| Formula | Symmetry | System | Theory | Remark | Result |
|---|---|---|---|---|---|
| Rb2BiWO8P | Ibca | - | DFT-r2SCAN | - | maximum polar-mode LO frequency ωLO 1098 cm^-1 |
| Sn2Cd2AsP3 | C2 | - | r²SCAN+rVV10 | - | % change in a per 1% change in cell volume 0.34; percentage b-axis strain at 1% volumetric strain 0.33; per cent change in c-axis length for a unit-cell volume change of 1 per cent 0.32 |
| La4Cu6MnS10 | P-1 | - | DFT-r2SCAN | - | formation energy from the elements -1.43 eV atom⁻¹ |
| GaCoCuO4 | Imma | - | r²SCAN+U and HSE06 | - | maximum polar-mode LO frequency ωLO 664 cm^-1 |
| orthorhombic Sb2S3 | - | n-type carriers | HSE06 + spin-orbit coupling | - | Seebeck coefficient at room temperature and a carrier concentration of 1e+18 cm⁻³ -527 μV K⁻¹; Seebeck coefficient at room temperature and a carrier concentration of 1e+19 cm⁻³ -330 μV K⁻¹; Seebeck coefficient at room temperature and a carrier concentration of 1e+20 cm⁻³ -146 μV K⁻¹; Seebeck coefficient at room temperature and a carrier concentration of 1e+21 cm⁻³ -17 μV K⁻¹ |
| AlPS4 | I222 | n-type carriers | r²SCAN + spin-orbit coupling | - | Seebeck coefficient at room temperature and a carrier concentration of 1e+18 cm⁻³ -516 μV K⁻¹; Seebeck coefficient at room temperature and a carrier concentration of 1e+19 cm⁻³ -320 μV K⁻¹; Seebeck coefficient at room temperature and a carrier concentration of 1e+20 cm⁻³ -140 μV K⁻¹; Seebeck coefficient at room temperature and a carrier concentration of 1e+21 cm⁻³ -37 μV K⁻¹ |
| AuBa2N | R-3m | - | r²SCAN+rVV10 | without LO-TO splitting | highest phonon wavenumber at q = 0 (without LO–TO splitting) 344 cm^-1 |
| Pt2ZrMgSb2 | I-42d | - | DFT-r2SCAN | - | maximum polar-mode LO frequency ωLO 244 cm^-1 |
| Sc6PtO12 | R-3 | - | DFT-r2SCAN | - | Pt-projected ⟨ωph⟩ 202 cm^-1; Sc-projected ⟨ωph⟩ 260 cm^-1; O-projected ⟨ωph⟩ 427 cm^-1 |
| Sr2PtSbO6 | C2/m | at 600 K | DFT-r2SCAN | - | median MFP of heat-carrying phonons 13 nm; median group speed of heat-conducting phonon modes 2.9 km s⁻¹; median lifetime of the phonons responsible for heat conduction 4.4 ps |
| ZrSn2O6 | P-31m | at 300 K | DFT-r2SCAN | - | frequency at 50% cumulative lattice thermal conductivity for 100 nm grains 108 cm^-1; frequency at 90% cumulative lattice thermal conductivity for 100 nm grains 275 cm^-1 |
| InSe | C2/m | at 600 K | r²SCAN+rVV10 | - | phonon thermal conductivity in the a direction inside one 100 nm grain 1.7 W/(m K); κL ∥ b (within one 100 nm grain) 1.6 W/(m K); c-axis κph within one 100 nm crystallite 0.78 W/(m K) |
| TiFe3Bi3SrO12 | R3 | - | r²SCAN+U and HSE06 | - | second-order elastic constant C11 246 GPa; second-order elastic constant C12 117 GPa; second-order elastic constant C13 51.0 GPa; second-order elastic constant C33 166 GPa; second-order elastic constant C44 42.2 GPa; second-order elastic constant C14 -22.0 GPa |
| SnSc2NiO6 | R3 | - | r²SCAN+U and HSE06 | - | vibrational frequency with the highest IR intensity 434 cm^-1; intensity of the strongest IR band 2754 km/mol; combined IR intensity of all vibrational modes 8943 km/mol; maximum polar-mode LO frequency ωLO 713 cm^-1 |
| CrLiP2O7 | P2_1 | 600 K | r²SCAN+U | - | lattice contribution to the thermal conductivity 2.9 W/(m K); isotopically pure lattice thermal conductivity 2.9 W/(m K); lattice thermal conductivity at a grain size of 100 nm 2.3 W/(m K); lattice thermal diffusivity 0.93 mm²/s; isochoric heat capacity per unit volume 3.09 MJ/(m³ K); anharmonic phonon line width in % of frequency (heat-capacity-weighted average) 4.0 |
| InSbTe2 | R3m | - | HSE06 + spin-orbit coupling | - | intrinsic a-axis conductivity per unit relaxation time (σa/τ) at room temperature 7.5 ×10¹⁸ per Ω m s; intrinsic a-axis conductivity per unit relaxation time (σa/τ) at T = 600 K 12 ×10¹⁸ per Ω m s; intrinsic a-axis conductivity per unit relaxation time (σa/τ) at T = 900 K 18 ×10¹⁸ per Ω m s; undoped electrical conductivity over relaxation time along the c axis at room temperature 8.2 ×10¹⁸ per Ω m s; undoped electrical conductivity over relaxation time along the c axis at 600 K 14 ×10¹⁸ per Ω m s; undoped electrical conductivity over relaxation time along the c axis at 900 K 23 ×10¹⁸ per Ω m s |
| wurtzite InSb | - | n-type carriers | HSE06 + spin-orbit coupling | - | (S²σ/τ)_max at room temperature 1.1 ×10¹⁰ W/(m K² s); (S²σ/τ)_max at T = 600 K 4.5 ×10¹⁰ W/(m K² s); (S²σ/τ)_max at T = 900 K 11 ×10¹⁰ W/(m K² s) |
| CoP3 | Im-3 | electrons | r²SCAN + spin-orbit coupling | The undoped crystal's own electrons and holes change the coefficient by 10 μV/K or more up to 10²⁰ per cm³ at 300 K, up to 10²¹ at 600 K and up to 10²¹ at 900 K, and the second set's often at heavier doping and lower temperature too. Those values, of which some even have their sign reversed, hang on the overlap, and on giving electrons and holes the same relaxation time. r2SCAN can close a real gap. HSE06 gives these bands a gap of 0.17 eV | Seebeck coefficient at 900 K and a carrier concentration of 1e+18 cm⁻³ 11 μV K⁻¹; Seebeck coefficient at 900 K and a carrier concentration of 1e+19 cm⁻³ 4 μV K⁻¹; Seebeck coefficient at 900 K and a carrier concentration of 1e+20 cm⁻³ -59 μV K⁻¹; Seebeck coefficient at 900 K and a carrier concentration of 1e+21 cm⁻³ -171 μV K⁻¹ |
| BiLu3O3 | C2/m | positive charge carriers (holes) | HSE06 + spin-orbit coupling | - | Seebeck coefficient at room temperature and a carrier concentration of 1e+18 cm⁻³ 507 μV K⁻¹; Seebeck coefficient at room temperature and a carrier concentration of 1e+19 cm⁻³ 311 μV K⁻¹; Seebeck coefficient at room temperature and a carrier concentration of 1e+20 cm⁻³ 134 μV K⁻¹; Seebeck coefficient at room temperature and a carrier concentration of 1e+21 cm⁻³ 25 μV K⁻¹ |
| NbO2F | Ima2 | - | DFT-r2SCAN | - | refractive index for light polarized along the a axis 2.085; refractive index nb (E ∥ b) 1.869; refractive index for polarisation parallel to the c-axis 2.201 |
| CaOHCl | P6_3mc | - | DFT-r2SCAN | - | isochoric specific heat capacity (298 K) 0.806 J g⁻¹ K⁻¹ |
| Zn3TeS2 | Cc | - | DFT-r2SCAN | - | F_vib including zero-point energy at 50 K 33 meV atom⁻¹; F_vib including zero-point energy at 100 K 29 meV atom⁻¹; F_vib including zero-point energy at 200 K 10 meV atom⁻¹; F_vib including zero-point energy at 298 K -20 meV atom⁻¹; F_vib including zero-point energy at 600 K -153 meV atom⁻¹; F_vib including zero-point energy at 1000 K -388 meV atom⁻¹ |
| Bi2Sr3BaO | I4mm | positive charge carriers (holes) | HSE06 + spin-orbit coupling | - | Seebeck coefficient at 900 K and a carrier concentration of 1e+18 cm⁻³ 376 μV K⁻¹; Seebeck coefficient at 900 K and a carrier concentration of 1e+19 cm⁻³ 312 μV K⁻¹; Seebeck coefficient at 900 K and a carrier concentration of 1e+20 cm⁻³ 136 μV K⁻¹ |
| Cr3Se3S | Cm | at 300 K | DFT-r2SCAN | metallic, and in good metals electrons carry most of the heat; the lattice part leaves out scattering by electrons, so may be too high | phonon thermal conductivity in the a direction inside one 100 nm grain 2.8 W/(m K); κL ∥ b (within one 100 nm grain) 5.2 W/(m K); c-axis κph within one 100 nm crystallite 2.9 W/(m K) |